Simulation summary

r2SCAN gives CuAu3 in Pm-3m (r2SCAN structure) a ρ₀λ product (constant mean free path approximation) of 10.2 ×10⁻¹⁶ Ω m².
PBEsol gives LuCu4Al8 in I4/mmm (r2SCAN structure) a (ρ₀λ)_a, constant mean free path of 17.4 ×10⁻¹⁶ Ω m², a ρ₀λ product along c (constant mean free path approximation) of 16.1 ×10⁻¹⁶ Ω m² and a resistivity scaling figure of merit ρλ (constant-λ approximation, from orientation-averaged σ) of 17.0 ×10⁻¹⁶ Ω m².